Calculated properties

compound, space group, case, method, remark, result
CsCaMnCl6, C2, "(100) surface, 6.9 Å film", HSE, -, ionization energy 8.04 eV
rhombohedral PtSSe, #166, -, optB88-vdW, -, volume 20.9 Å³/atom
rhombohedral LaFAt₂, #160, -, PET-MAD-S 1.6+D3(BJ) (machine-learned potential), -, energy of formation -2.60 eV/atom
HfSn3S3Se5, P3m1, "Cl substituting for S (site 3 of 3), 1 in 9", r²SCAN+D3(BJ), "doubtful: the moment doesn't fit the electron count, so bands are partly filled on this k-mesh", net spin moment of the cell 0.512 μB; largest spin moment on one atom 0.040 μB
monoclinic TiZr₃Hf₂N₆, #12, "substitutional Sc on the Hf site, 1 out of 6", HSE, -, density of states within about 0.4 eV of the Fermi level 0.301 states/eV per atom
alpha-silver gallate, -, "substitutional Br on the O site, 1 out of 14", r²SCAN, -, substitution energy 4.27 eV
orthorhombic Cd₄Sn₄S₄TeSe₃, #42, -, GGA-PBEsol, -, energy of formation -0.43 eV/atom
Zn₃MgTe₄, -, "(112̄0) thin film, approx. thickness 11 Å, Se instead of the outermost Te", HISS, -, theoretical smallest direct gap 3.288 eV
BaSr3Ge2As4, P21, -, PET-OMAD-S (machine-learned potential), -, shear modulus (Hill average) 24.23 GPa; Young's modulus (Hill average) 60.03 GPa; highest zone-centre vibration of the computed cell 269.0 cm⁻¹; energy of mixing from Ba2GeAs2 and Sr2GeAs2 in the P21/c structure 7.989 meV/atom; Poisson's ratio (Hill average) 0.239; longitudinal speed of sound in a polycrystal 3.740 km/s
Fe2Ge, I4/mmm, "(110) surface, 10.8 Å film", r²SCAN+rVV10, -, density of states within about 0.2 eV of the Fermi level 0.497 states/eV per atom; spin polarisation near the Fermi level -37.78 %; largest spin moment on one atom 2.844 μB
hexagonal GaCaAsO, #186, -, HISS, -, theoretical band gap 2.75 eV
hexagonal AlInPt₂Mg₄, #187, "substitutional Zn on the In site, 1 out of 4", r²SCAN+SOC, doubtful, density of states within about 0.4 eV of the Fermi level 0.320 states/eV per atom
cubic ZnNiRhSc, #216, "substitutional Co on the Ni site, 1 out of 8", HSEsol, doubtful, density of states within about 0.4 eV of the Fermi level 0.213 states/eV per atom
AgCuIn2Te4, I-42m, "Zn substituting for Ag, 1 in 4", LDA, -, theoretical gap between filled and empty levels 0.000 eV
tetragonal AlTiLaGe₂, #119, "(100) slab, thickness t = 6.1 Å", r²SCAN+SOC, -, density of states within about 0.2 eV of the Fermi level 0.707 states/eV per atom
CoNi3Cu2Al6, P4mm, "Hg substituting for Al (site 2 of 6), 16.7% Hg", HLE17, -, density of states within about 0.4 eV of the Fermi level 0.314 states/eV per atom; spin polarisation near the Fermi level 1.35 %; net spin moment of the cell 0.657 μB; largest spin moment on one atom 0.756 μB